Task: estimate the HISS result for an O vacancy near the HfO₂/In-terminated InP(001) interface (2.1 Å into the amorphous HfO2 from interface 1, the upper cation-terminated (001) face of InP against HfO2, at a site bonded to 3 Hf) (remark: one site in one model; one charge is only metastable; includes a wider rearrangement of the stack; the carrier is trapped on other atoms nearby; not converged with the cell's size; a lower structure may be missing; the same calculation in HSE06 missed its lab check).
Answer: ε(+2/0) − E_VBM, InP 2.72 eV

Q: What does DFT-r2SCAN give for H interstitial near the interface between Al₂O₃ and In-terminated InP(001) (1.7 Å into the InP from interface 2, the lower cation-terminated (001) face of InP against Al2O3, bonded to 1 P at charge +1, bonded to 1 P at charge -1) (remark: one site in one model; one charge is only metastable; the same calculation in HSE06 missed its lab check)?
A: The ε(+1/0) − E_VBM, InP is 1.20 eV.